First-principles data

| compound | system | functional | remark | minimum bond distance r<sub>min</sub>(Ta–Ta) [Å] | Ta-Ta bond length (max) [Å] | Ta(surface)-O(adsorbate) bond distance [Å] |
|---|---|---|---|---|---|---|
| Ta(110) (clean surface) | surface Ta atom (bonded to 10 Ta, and to O of the adsorbate; 0.1 Å above the adsorbate-free surface's top heavy atom; one of 2 alike) beside reacted OH (split into O (on Ta) and H (on Ta)), θ = 0.81 nm⁻² | r²SCAN+rVV10 | other products may be lower | 2.79 | 3.47 | 2.06 |